- monoclinic Ta3WC4 in C2/c: PET-MAD-S 1.6 (machine-learned potential) isotropic shear modulus μ (Hill approximation) 152.5 GPa, Young's modulus (Voigt–Reuss–Hill average) 386.9 GPa, largest normal-mode wavenumber at the simulation cell's Brillouin-zone center 674.4 cm⁻¹, E − E(C2/m order, 42% unlike pairs) -5.137 meV atom⁻¹, ν (Hill average) 0.269, v_L (polycrystal) 5.718 km s⁻¹
- Sn2SbTaO6 in Pmm2: rev-vdW-DF2 calculated direct band gap 1.181 eV
- trigonal Ta2W2MoN5 in P3m1, under biaxial strain of +0.8% in the (0001) plane: PBEsol mean atomic volume 10.4 Å³ per atom
- rhombohedral NdLa in R-3m, under biaxial strain of +1.5% in the (0001) plane, other dimensions fixed: PBE magnetic moment per atom 2.10 μB/atom
- monoclinic Li4SiCO6 in C2: MACE-MPA-0 (machine-learned potential) (remark: without LO-TO splitting) ω_max(Γ) 1352 cm⁻¹
- hexagonal Cu6GaBi in P-6m2, under biaxial strain of +1% in the (0001) plane, other dimensions fixed: RPBE calculated band gap 0.00 eV
- α-CsSnBr3, under biaxial strain of +2.4% in the (001) plane: PBEsol average electron effective mass 0.11 m_e
- SnSSe in R3m, +1.6% uniaxial strain along [1-100]: PBEsol mean atomic volume 25.0 Å³ per atom
- orthorhombic Cd2MnSeTe2 in Imm2: PBEsol largest local magnetic moment (spin contribution) 4.245 Bohr magnetons
- rhombohedral PtCo3GeS2 in R-3m: PBEsol ρ_calc 8.974 g/cm³, average nearest-neighbour interatomic distance 2.260 Å, a-axis lattice constant 4.945 Å, c 13.33 Å, average distance from the Ge site to its 8 nearest neighbors 2.567 Å
- Hf5MoC4 in P-3m1, at 2 GPa: PBEsol electronic density of states near the Fermi level (within about 0.2 eV) 0.382 states/eV per atom
- tetragonal RbCuVN2 in P-4m2: vdW-DF-cx mean atomic volume 15.9 Å³ per atom
- Na6O2BrI in P4/mmm, +0.5% biaxial strain in the (100) plane: MACE-MPA-0 (machine-learned potential) mean atomic volume 21.2 Å³ per atom
- CuPt-ordered Ga2AsSb in R3m, -1.5% uniaxial strain along [0001], other dimensions held: PBEsol average nearest-neighbour interatomic distance 2.489 Å, distance from arsenic to the closest atom in its first coordination shell 2.431 Å, maximum first-shell As–neighbour separation r_max 2.513 Å
- tetragonal ordered LiTa0.5Nb0.5O3 in P4/m: PET-OMAD-S (machine-learned potential) single-crystal elastic constant C44 62.96 GPa
- rhombohedral Li6TeO6 in R-3, under biaxial strain of +3.6% in the (0001) plane: PBE (remark: doubtful) orientationally averaged effective hole mass (harmonic average) 6.155 m_e, strain-induced change in total energy 9.937 meV atom⁻¹
- NbSe2, sheet, biaxial strain ε_∥ = +0.75%: LDA wavenumber of the lowest-lying optical phonon at the Brillouin zone centre (negative if imaginary) 125.9 cm⁻¹
- orthorhombic Ba4AlSn3 in Pmm2, under biaxial strain of +1.2% in the (001) plane: RPBE electronic density of states near the Fermi level (within about 0.2 eV) 0.450 states/eV per atom, strain-induced change in total energy 1.968 meV atom⁻¹, average of the two in-plane principal stresses (tension taken as positive) 0.660 GPa
- ZnO, sheet: PBEsol electron affinity χ 3.90 eV
- tetragonal ordered Hf0.25Zr0.5Ti0.25Se2 in P-4m2: r²SCAN orientationally averaged effective hole mass (harmonic average) 0.253 m_e
- Ta2Nb2AsP3 in Cm, +2.4% biaxial strain in the (010) plane, other dimensions held: PET-MAD-S 1.6 (machine-learned potential) strain-induced change in total energy 21.84 meV atom⁻¹, average of the two in-plane principal stresses (tension taken as positive) 8.563 GPa
- orthorhombic CsAu2Cl3 in Cmcm: PET-OMat-S (machine-learned potential) ΔH_f -0.84 eV atom⁻¹
- PtSe2, sheet: HSE06 electron affinity χ 4.27 eV
- fluorite-type Al2Cu in Fm-3m, under biaxial strain of -2% in the (001) plane: PET-OMAD-S (machine-learned potential) (remark: without LO-TO splitting) ω_max(Γ) 311 cm⁻¹